First-principles data

According to r2SCAN meta-GGA, BaCu3S3 (space group R-3) has an absorption of a small sphere in water (400 to 700 nm) of 6.5 μm²/μm³ and an absorption of a small sphere in water (700 to 1350 nm) of 14 μm²/μm³.
According to r2SCAN meta-GGA, Ti3Pt4 (space group R-3) has an absorption of a small sphere in water (400 to 700 nm) of 11 μm²/μm³ and an absorption of a small sphere in water (700 to 1350 nm) of 4.2 μm²/μm³.
According to r2SCAN meta-GGA, HfNbSb (space group Pnma) has an absorption of a small sphere in water (400 to 700 nm) of 14 μm²/μm³ and an absorption of a small sphere in water (700 to 1350 nm) of 5.1 μm²/μm³.
According to r2SCAN meta-GGA, MgHfPdZn (space group F-43m) has an absorption of a small sphere in water (400 to 700 nm) of 22 μm²/μm³ and an absorption of a small sphere in water (700 to 1350 nm) of 5.8 μm²/μm³.
According to r2SCAN meta-GGA, Ag2AsS2 (space group C2/m) has an absorption of a small sphere in water (400 to 700 nm) of 10 μm²/μm³ and an absorption of a small sphere in water (700 to 1350 nm) of 11 μm²/μm³.
According to r2SCAN meta-GGA, Y3RuPt2 (space group Cmmm) has an absorption of a small sphere in water (400 to 700 nm) of 24 μm²/μm³ and an absorption of a small sphere in water (700 to 1350 nm) of 5.3 μm²/μm³.
At the r2SCAN meta-GGA level, CrFeNi (space group I4mm) shows an absorption of a small sphere in water (400 to 700 nm) of 10 μm²/μm³ and an absorption of a small sphere in water (700 to 1350 nm) of 2.3 μm²/μm³.
According to r2SCAN meta-GGA, CrMnGa (space group I4mm) has an absorption of a small sphere in water (400 to 700 nm) of 14 μm²/μm³ and an absorption of a small sphere in water (700 to 1350 nm) of 4.6 μm²/μm³.
At the r2SCAN meta-GGA level, Mo2Ir2PtB5 (space group Imm2) shows an absorption of a small sphere in water (400 to 700 nm) of 12 μm²/μm³ and an absorption of a small sphere in water (700 to 1350 nm) of 4.9 μm²/μm³.
At the r2SCAN meta-GGA level, NiPd5 (space group P4/mmm) shows an absorption of a small sphere in water (400 to 700 nm) of 15 μm²/μm³ and an absorption of a small sphere in water (700 to 1350 nm) of 2.9 μm²/μm³.
According to r2SCAN+rVV10, Ba2MgZnBi4 (space group I-4m2) has an absorption of a small sphere in water (400 to 700 nm) of 9.3 μm²/μm³ and an absorption of a small sphere in water (700 to 1350 nm) of 12 μm²/μm³.
At the r2SCAN meta-GGA level, La6InGa5 (space group Immm) shows an absorption of a small sphere in water (400 to 700 nm) of 16 μm²/μm³ and an absorption of a small sphere in water (700 to 1350 nm) of 3.4 μm²/μm³.